Within HSE06-D3(BJ)//r2SCAN+rVV10 with a ωB97M-V cluster correction, the reaction Si-H* + SiH3Me → Si-SiH2Me* + H2 (ligand exchange on a hydrogen-ended surface) on (2×1) dimer reconstruction of silicon (100) bearing one chemisorbed hydrogen atom on each dimer atom (periodic cell with a 1.18 nm² cross section) (remark: not checked against measurements; a lower path may exist) is found to have an E_act (adsorbed reactants → TS) of 2.74 eV, a TS energy relative to isolated reactants of 2.42 eV and an overall energy barrier including desorption (largest rise from any state to a subsequent one) of 2.74 eV.

Within optB88-vdW//rev-vdW-DF2, CHCCHCC_ad on the CoAl(110) facet terminated by both Al and Co and already bearing I adatoms at an areal density of 3.3 nm⁻² (simulation cell of 0.91 nm² in the surface plane) (remark: the same calculation in rev-vdW-DF2 missed its lab check on clean surfaces) is found to have a formation energy with CH₄(g) and H₂(g) as reference states of 6.88 eV and a change in adsorption energy relative to the clean surface (positive = weaker binding) of 0.79 eV.

Within r2SCAN meta-GGA, an O atom (bonded to 2 In and 1 Ga; 3.66 Å from the defect) at an O vacancy holding one H (charge -1; as H on metal; the missing O was bonded to 4 In; nearest metals In at 2.0 Å, In at 2.5 Å, In at 2.5 Å, Ga at 2.7 Å and In at 3.2 Å) in amorphous In-Ga-Zn oxide (In:Ga:Zn = 10:1:1) (remark: not checked against measurements; a learned potential made the glass; it may ionize in a larger cell; metals trap two of the electrons, and in HSE06 such forms are almost never as stable as charge +1; includes a lasting rearrangement of the glass; without the cell's charged background, about 0.2 eV higher per unit of positive charge; with the core hole its sign may differ) is found to have an O 1s BE shift (initial state only) vs. mean O BE of the defect-free film of -0.03 eV and a defect-induced initial-state shift in the O 1s binding energy of the same atom of 0.03 eV.

gadolinium-doped HfO₂ in the polar Pca2_1 phase, Gd on 12.5% of cation sites with compensating V_O on 3.12% of O sites (ε = 0% (biaxial), (001) film, Hf₂₈Gd₄O₆₂ SQS supercell, uniform P reversal, oxygen moving across the cation planes via a Pbcm structure) was studied in r2SCAN+rVV10 (remark: this method missed its lab check; real films switch at far lower fields), where its ideal coercive field from the steepest point of the switching energy profile, forward equals 20.5 MV/cm and its backward-switching intrinsic E_c, from the steepest gradient of the energy–polarization path equals 31.3 MV/cm.

Within HSE06 hybrid DFT, Ti on Hf's site next to Y on Hf's site in HfO2 [Pca21] (charge 0, spin 1/2, about C1 symmetry, nucleus: Y with 7 O at 2.14 to 2.55 Å, part of the defect, 4.67 Å from the atom with the most spin) (remark: hardly checked against measurements for such a metal; a lower, rearranged state exists; the electron may be partly the host's own; the isotropic part lacks core polarization) is found to have an isotropic hyperfine constant a of yttrium-89 of -1.55 MHz and a ⁸⁹Y dipolar hyperfine coupling constant T (A∥ = A_iso + 2T) of -1.05 MHz.

Within r2SCAN+rVV10, the etch step F2(g) → F (on a further Ge and a further Ge) + F (on the site's own Ge), with the surface's Ge-Ge parted (the first reaction of F2 near the Ge-Si back bond of (*Ge)(*Si)GeF2; once the site has reacted with 1 F2) on Si0.5Ge0.5(100)-(2×1), with one F on each dimer atom (at a site with one Ge that starts bonded to F at 1.72, F at 1.78, Si at 2.40 and Ge at 2.43 Å, 1.22 nm² cell) (remark: one random arrangement of the alloy) is found to have a ZPE correction to the reactant adsorption energy of 0.02 eV and a ΔE_ZPE for forming the product from the separated reactants of 0.05 eV.

isolated scandium adatom on an unsupported 2H-MoTe₂ monolayer was studied in r2SCAN+rVV10, where its lowest-energy charge state for a mid-gap Fermi level equals 1 e.

the reaction Ru(cymene)(tmm)* → Ru(CH2C(CH)CH2)(cymene)* + H* on Ru(0001) precovered with 7.5 NH per nm² (1.59 nm² cell, cymene: p-cymene, tmm: trimethylenemethane) was studied in optB88-vdW//rev-vdW-DF2 (remark: the same calculation in rev-vdW-DF2 missed its lab check on clean surfaces' barriers; the layer has a lower arrangement that the search missed), where its transition-state energy relative to the adsorbed reactant equals 1.01 eV.

A Ga atom (with a share of the trapped electrons; neighbours O at 1.88, 1.91 and 1.94 Å; nearest metal Ga at 2.38 Å; 1.73 Å from the defect) at an O vacancy holding one H (charge -1; as H on metal; the missing O was bonded to 2 In and 2 Ga; nearest metals Ga at 1.6 Å, Ga at 1.7 Å, In at 2.5 Å, In at 2.9 Å and In at 3.5 Å) in a-In–Ga–Zn–O with cation ratio In:Ga:Zn = 3:2:1 was studied in r2SCAN ΔSCF (remark: not checked against measurements; a learned potential made the glass; metals trap two of the electrons, and in HSE06 such forms are almost never as stable as charge +1; includes a lasting rearrangement of the glass; without the cell's charged background, about 0.2 eV higher per unit of positive charge), where its Ga 2p BE shift vs. mean Ga BE of the defect-free film equals -0.31 eV.

CH₂OH(ads) → CHOH(ads) + H(ads) on HfSi(210) (Si termination, b < c < a setting) was studied in rev-vdW-DF2, where its length of the breaking C-H bond in the transition state equals 1.69 Å, its TS imaginary mode frequency with a frozen slab (absolute value) equals 1017 cm^-1, its net Bader charge of the adsorbate at the transition state equals -1.13 e and its ZPE difference between transition state and initial state equals -0.19 eV.

Within PBE0-D3(BJ)//ωB97X-D3(BJ), the gas-phase dissociative ionization e⁻ + PH(NEtMe)2 → P(NEtMe)2⁺ + H + 2 e⁻ (remark: not checked against measurements) is found to have a thermodynamic energy threshold E_thr at 0 K of 8.49 eV.

The point defect Re_Ga in CuAu-I ordered GaInAs₂ [P-4m2] (total magnetic moment 1 μB for q = +1 and 0 μB for q = 0) was studied in HSE06 + one-dimensional multiphonon theory (remark: other routes probably dominate; such values missed their lab check badly, and real capture can be far faster), where its σ_n (direct multiphonon, 300 K, q = +1) equals 7.9e-21 cm², its σ_n (direct multiphonon, 150 K, q = +1) equals 5.3e-21 cm², its σ_n (direct multiphonon, 450 K, q = +1) equals 9.2e-21 cm², its direct multiphonon electron capture coefficient at room temperature for the defect in charge state +1 equals 4.7e-13 cm³/s, its E_σ for electron capture near 300 K, initial charge state q = +1 equals 0.01 eV and its hole-capture cross section of the 0 charge state at room temperature, direct multiphonon process equals 3.7e-22 cm².

ZnEt2 adsorbed on Pt(111), with a quarter layer of O in fcc hollows (2×2) (coverage 0.94 per nm², reacted: split into ZnC2H5 (on O and Pt) and C2H5 (on O), 1 Zn-C bond opened) was studied in rev-vdW-DF2 (remark: not checked against measurements; other products may be lower), where its adsorption energy of the reacted state relative to the gas-phase molecule (negative if exothermic) equals -2.90 eV.

heavily doped Ge (Fd-3m) with Zn substituting for 1.56% of the host atoms (6.8×10²⁰ cm⁻³) (periodically doped with neutral impurities, r2SCAN cell parameters from before doping, excluding SOC, CB edge read at the L point) was studied in HSE06 on r2SCAN geometries (remark: this method missed its lab check; the Fermi level is uncertain), where its upward shift of the absorption onset energy equals 0.716 eV.

Within B3LYP-D4/C-PCM, the first transition state in the aqueous cleavage of the Ge-O bond of Ge(OH)3-OSiH3 (a cluster model of SiGe's oxide) by HF2⁻ (1 further explicit water, etchant at 1 mol/L, associative path; at this point: Ge-F forms) is found to have a d(Ge–O) for the bond to the leaving group of 1.797 Å, a magnitude of the imaginary vibrational frequency of 96 cm^-1, an internuclear distance of the nascent Ge–F bond of 2.374 Å and an angle between the forming bond and the leaving-group bond of 173 degrees.

4H-SiC:Se (P63mc, [Se] = 1.3×10²¹ cm⁻³, 2.78% of Si sites) (uncharged dopants in a regular array, each on a quasi-cubic site next to 4 carbon atoms, r2SCAN lattice as before doping, 3m symmetry at the dopant, SOC ignored) was studied in LAK on r2SCAN geometries (remark: not checked against measurements; another form is close in energy, and other methods may prefer it), where its calculated average position of the impurity-derived gap band with respect to the valence band top equals 2.22 eV, its calculated energy of the in-gap impurity band bottom with respect to the valence band edge equals 1.75 eV, its calculated highest energy of the in-gap dopant band relative to the VB edge equals 2.61 eV, its fractional occupation of the impurity band in the band gap equals 100 %, its Se contribution to the impurity band in the band gap equals 22 % and its weight on the first coordination shell of Se of the impurity band (IB) within the bandgap equals 46 %.

Within r2SCAN + T-matrix and Boltzmann transport, Zr on B's site in BN [F-43m] (neutral, 1 unpaired electron, 1e20 defects/cm³) (remark: this method missed its lab check; leaves out scattering by the defect's spin or reorientation; the force constants are rough) is found to have a lattice thermal conductivity κ_L at 200 K of 285 W/m-K, a lattice thermal conductivity κ_L at 400 K of 234 W/m-K and a lattice thermal conductivity κ_L at 600 K of 211 W/m-K.

An O atom (bonded to 2 Ga and 1 Zn; 3.92 Å from the defect) at an O vacancy with one H 2.2 Å away (charge -1; as H on metal; the missing O was bonded to 2 Ga and 1 Zn; the metals nearest to the vacant site are Ga at 1.4 Å, Ga at 1.6 Å, Zn at 2.4 Å, Ga at 2.7 Å and Zn at 3.1 Å) in amorphous Ga-Zn-O with Ga:Zn = 5:1 was studied in HSE06 on r2SCAN geometries (remark: such values missed their lab check; a learned potential made the glass; metals trap two of the electrons), where its ¹⁷O NMR quadrupolar coupling parameter C_Q equals 6.08 MHz.

Within r2SCAN+rVV10, the reaction SiH2CH3* + H* → SiH2* + CH4(g) (elimination from an adsorbed fragment; the group's CH3 leaves with the other site's H) at two bonded surface atoms (Ge-SiH2CH3 and Ge-H) on Ge(110) surface with its remaining dangling bonds terminated by H (1.36 nm² slab cell) (remark: not checked against measurements; other bonds change too) is found to have a backward barrier from the adsorbed products of 1.23 eV.

Au on Si's site with added H near the interface of SiO2 on Si(001) (3.6 Å into the Si from interface 1) was studied in TASK (remark: one site in one model; one charge is only metastable; not checked against measurements), where its +1/0 trap level above the silicon valence band edge equals -0.34 eV and its -1/-2 trap level above the silicon valence band edge equals 1.24 eV.

γ-InSe (R3m) with 2 % of the In atoms substituted by Ge, i.e. 3.4×10²⁰ Ge per cm³ (bulk van der Waals crystal, ordered neutral dopants on the site next to 3 Se and 1 In in the layer's upper half along z, lattice fixed at undoped-host r2SCAN+rVV10 values, 3m site, without spin-orbit coupling) was studied in TASK on r2SCAN+rVV10 geometries (remark: not checked against measurements; another form is close in energy, and other methods may prefer it), where its calculated energy gap between the highest occupied and lowest unoccupied bands of the doped cell on the k-point mesh equals 0.279 eV.

a bilayer of MoSiGeN4 (N-Si-N-Mo-N-Ge-N from the bottom) on MoSi2N4 midway between AbBcBbA BaAcAaB and AbBcBbA CbBaBbC stacking (anion positions in capital letters, lowest plane first, strained to remove the lattice mismatch) was studied in r2SCAN+rVV10 (remark: not checked against measurements), where its total energy minus that of the AbBcBbA BaAcAaB stacking equals 36.47 meV per unit cell, its vertical distance between the nearest atomic planes of adjacent layers equals 3.083 Å and its electrostatic potential difference (vacuum above minus vacuum below) equals -581.5 mV.

InSb (F-43m) with Mg on 6.25% of the In sites (9.0×10²⁰ cm⁻³) (periodic array of neutral dopants, at the undoped r2SCAN+rVV10 lattice, no spin-orbit coupling) was studied in LAK on r2SCAN geometries (remark: not checked against measurements), where its impurity scattering potential for holes (rms matrix element times cell volume) at q = 0.68 Å⁻¹ and 0.27 eV from the valence band edge equals 29 eV Å³.

gaseous MoO(Si(CH3)3(O))Br2Cl was studied in ωB97X-D3(BJ), where its μ equals 4.77 D.